First-principles data

ScCrB<sub>4</sub> (No. 65) by r²SCAN -> computed E<sub>g</sub> 0.00 eV
ReNi<sub>7</sub> (No. 187) by PBEsol+SOC -> computed E<sub>g</sub> 0.00 eV
Ga<sub>3</sub>AlN<sub>3</sub>P (No. 160) by PBEsol -> computed E<sub>g</sub> 0.20 eV
HfZr<sub>2</sub>STe<sub>5</sub> (No. 8), (001) in-plane biaxial strain of +1% by sX-LDA -> computed E<sub>g</sub> 0.00 eV
Ba<sub>3</sub>Pb<sub>5</sub>O<sub>8</sub> (No. 107) by HSE06 -> computed E<sub>g</sub> 2.38 eV
Mg6CuGa (Amm2), +2.25% shear strain between [100] and [010] by PBEsol -> computed E<sub>g</sub> 0.00 eV
NbNi4 (R-3m) by PBEsol+DMFT -> computed E<sub>g</sub> 0.00 eV
La8P4Se2S (C2/m), -2.4% uniaxial strain along [010], other dimensions held by r²SCAN -> computed E<sub>g</sub> 0.00 eV
GdRhP (No. 109) by HSE06 -> computed E<sub>g</sub> 0.00 eV
BiCrBr<sub>6</sub> (No. 5) by HSE06 -> computed E<sub>g</sub> 2.53 eV
Si<sub>2</sub>S<sub>3</sub> (No. 162) by rev-vdW-DF2 -> computed E<sub>g</sub> 0.00 eV
CoPtCu2Al4 (P4mm) by HSE06 -> computed E<sub>g</sub> 0.00 eV